Computed values

- HfSi2 in Cmcm, free-standing 0.92 nm diameter [001] nanowire, 15 atoms per repeat, as Hf5Si10, 300 K, current along the wire: PBEsol on rescaled r2SCAN geometries (remark: not checked against measurements; partly reconstructed from the ideal cut) ballistic conductance G with a rigid -0.2 eV shift of the Fermi level 3.64 G₀, ballistic conductance G with a rigid -0.1 eV shift of the Fermi level 3.02 G₀, ballistic conductance G with a rigid +0.1 eV shift of the Fermi level 2.72 G₀, ballistic conductance G with a rigid +0.2 eV shift of the Fermi level 2.73 G₀
- Mo3Si (trimolybdenum silicide) in Pm-3n, freestanding nanowire (growth direction [111], diameter 0.59 nm), longitudinal transport at 300 K, one 16-atom Mo12Si4 unit per period: RPBE on rescaled r2SCAN geometries (remark: not checked against measurements; functionals differ widely on its moments; gapped, so only thermal carriers conduct and the value is very unsure) conductance in the ballistic limit 0.261 G₀, G_ballistic/A 0.0722 ×10¹⁵ S/m², Sharvin conductance per unit area relative to the bulk value 0.0944, σ/σ_bulk (same constant τ) 0.0139, relative contribution of the higher-conductance spin channel to the ballistic conductance 52 %
- TiN (titanium nitride) in Fm-3m, freestanding nanowire (growth direction [110], diameter 1.84 nm), longitudinal transport at 300 K, one 84-atom Ti42N42 unit per period: RPBE on rescaled r2SCAN geometries (remark: not checked against measurements; the k-mesh may miscount a channel) conductance in the ballistic limit 12.3 G₀, G_ballistic/A 0.350 ×10¹⁵ S/m², Sharvin conductance per unit area relative to the bulk value 0.284, σ/σ_bulk (same constant τ) 0.0988, majority-spin fraction of the ballistic conductance 51 %
- Co (cobalt) in Fm-3m, freestanding nanowire (growth direction [110], diameter 0.87 nm), periodic cell of 14 atoms, current parallel to the wire, at 300 K: DFT (PBEsol) (remark: not checked against measurements; a lower magnetic state may have been missed) conductance in the ballistic limit 9.81 G₀, G_ballistic/A 1.28 ×10¹⁵ S/m², Sharvin conductance per unit area relative to the bulk value 0.771, σ/σ_bulk (same constant τ) 0.934, majority-spin fraction of the ballistic conductance 49 %
- Pd2Al3 in P-3m1, freestanding nanowire (growth direction [0001], diameter 0.44 nm), longitudinal transport at 300 K, one 5-atom Al3Pd2 unit per period: PBEsol on rescaled r2SCAN geometries (remark: not checked against measurements) ballistic conductance G with a rigid -0.2 eV shift of the Fermi level 1.78 G₀, ballistic conductance G with a rigid -0.1 eV shift of the Fermi level 1.08 G₀, ballistic conductance G with a rigid +0.1 eV shift of the Fermi level 1.91 G₀, ballistic conductance G with a rigid +0.2 eV shift of the Fermi level 1.85 G₀
- IrSi (iridium monosilicide) in Pnma, freestanding nanowire (growth direction [001], diameter 0.86 nm), longitudinal transport at 300 K, one 26-atom Ir13Si13 unit per period: r2SCAN meta-GGA (remark: not checked against measurements) ballistic conductance G with a rigid -0.2 eV shift of the Fermi level 2.11 G₀, ballistic conductance G with a rigid -0.1 eV shift of the Fermi level 2.48 G₀, ballistic conductance G with a rigid +0.1 eV shift of the Fermi level 2.31 G₀, ballistic conductance G with a rigid +0.2 eV shift of the Fermi level 2.81 G₀
- HfN (hafnium nitride) in Fm-3m, freestanding nanowire (growth direction [100], diameter 0.44 nm), longitudinal transport at 300 K, one 6-atom Hf3N3 unit per period: r2SCAN meta-GGA (remark: not checked against measurements; magnetic here, unlike the bulk, perhaps spuriously; another spin state competes) ballistic conductance G with a rigid -0.2 eV shift of the Fermi level 1.00 G₀, ballistic conductance G with a rigid -0.1 eV shift of the Fermi level 1.04 G₀, ballistic conductance G with a rigid +0.1 eV shift of the Fermi level 1.52 G₀, ballistic conductance G with a rigid +0.2 eV shift of the Fermi level 1.86 G₀
- Al3Ir in P63/mmc, freestanding nanowire (growth direction [2-1-10], diameter 1.35 nm), longitudinal transport at 300 K, one 40-atom Al30Ir10 unit per period: PBEsol on rescaled r2SCAN geometries (remark: not checked against measurements) ballistic conductance G with a rigid -0.2 eV shift of the Fermi level 9.19 G₀, ballistic conductance G with a rigid -0.1 eV shift of the Fermi level 9.08 G₀, ballistic conductance G with a rigid +0.1 eV shift of the Fermi level 7.22 G₀, ballistic conductance G with a rigid +0.2 eV shift of the Fermi level 8.13 G₀
- RuAl (ruthenium aluminide) in Pm-3m, freestanding nanowire (growth direction [110], diameter 1.83 nm), longitudinal transport at 300 K, one 84-atom Al42Ru42 unit per period: RPBE on rescaled r2SCAN geometries (remark: not checked against measurements; functionals differ widely on its moments; the k-mesh may miscount a channel) ballistic conductance G with a rigid -0.2 eV shift of the Fermi level 17.5 G₀, ballistic conductance G with a rigid -0.1 eV shift of the Fermi level 18.0 G₀, ballistic conductance G with a rigid +0.1 eV shift of the Fermi level 14.4 G₀, ballistic conductance G with a rigid +0.2 eV shift of the Fermi level 14.6 G₀
- OsSi (osmium monosilicide) in Pm-3m, freestanding nanowire (growth direction [111], diameter 0.94 nm), longitudinal transport at 300 K, one 28-atom Os14Si14 unit per period: PBEsol + non-self-consistent spin-orbit coupling on rescaled r2SCAN geometries (remark: not checked against measurements) conductance in the ballistic limit 5.86 G₀, G_ballistic/A 0.651 ×10¹⁵ S/m², Sharvin conductance per unit area relative to the bulk value 1.90, σ/σ_bulk (same constant τ) 0.490
- PdSi (palladium monosilicide) in Pnma, freestanding nanowire (growth direction [001], diameter 0.61 nm), longitudinal transport at 300 K, one 12-atom Pd6Si6 unit per period: PBEsol on rescaled r2SCAN geometries (remark: not checked against measurements) conductance in the ballistic limit 1.63 G₀, G_ballistic/A 0.442 ×10¹⁵ S/m², Sharvin conductance per unit area relative to the bulk value 0.955, σ/σ_bulk (same constant τ) 0.300
- Mo (molybdenum) in Im-3m, freestanding nanowire (growth direction [110], diameter 0.42 nm), periodic cell of 4 atoms, current parallel to the wire, at 300 K: r2SCAN meta-GGA (remark: not checked against measurements) conductance in the ballistic limit 4.00 G₀, G_ballistic/A 2.20 ×10¹⁵ S/m², Sharvin conductance per unit area relative to the bulk value 1.91, σ/σ_bulk (same constant τ) 1.68
- ScAl in Pm-3m, freestanding nanowire (growth direction [111], diameter 0.77 nm), longitudinal transport at 300 K, one 14-atom Al7Sc7 unit per period: r2SCAN meta-GGA (remark: not checked against measurements; partly reconstructed from the ideal cut; magnetic here, unlike the bulk, perhaps spuriously; very sensitive to the Fermi level) conductance in the ballistic limit 1.10 G₀, G_ballistic/A 0.185 ×10¹⁵ S/m², Sharvin conductance per unit area relative to the bulk value 0.487, σ/σ_bulk (same constant τ) 0.351, majority-spin fraction of the ballistic conductance 51 %
- Nb in Im-3m, free-standing 0.46 nm diameter [100] nanowire, 3 atoms per repeat, 300 K, current along the wire: RPBE on rescaled r2SCAN geometries (remark: not checked against measurements; functionals differ widely on its moments) conductance in the ballistic limit 3.67 G₀, G_ballistic/A 1.70 ×10¹⁵ S/m², Sharvin conductance per unit area relative to the bulk value 0.898, σ/σ_bulk (same constant τ) 0.844
- TaN (tantalum nitride) in Fm-3m, freestanding nanowire (growth direction [100], diameter 0.74 nm), longitudinal transport at 300 K, one 18-atom Ta9N9 unit per period: RPBE on rescaled r2SCAN geometries (remark: not checked against measurements) ballistic conductance G with a rigid -0.2 eV shift of the Fermi level 6.00 G₀, ballistic conductance G with a rigid -0.1 eV shift of the Fermi level 6.00 G₀, ballistic conductance G with a rigid +0.1 eV shift of the Fermi level 5.97 G₀, ballistic conductance G with a rigid +0.2 eV shift of the Fermi level 5.47 G₀
- TaSi2 (tantalum disilicide) in P6222, freestanding nanowire (growth direction [10-10], diameter 0.97 nm), longitudinal transport at 300 K, one 42-atom Ta14Si28 unit per period: PBEsol on rescaled r2SCAN geometries (remark: not checked against measurements; partly reconstructed from the ideal cut) ballistic conductance G with a rigid -0.2 eV shift of the Fermi level 2.60 G₀, ballistic conductance G with a rigid -0.1 eV shift of the Fermi level 2.17 G₀, ballistic conductance G with a rigid +0.1 eV shift of the Fermi level 3.33 G₀, ballistic conductance G with a rigid +0.2 eV shift of the Fermi level 2.48 G₀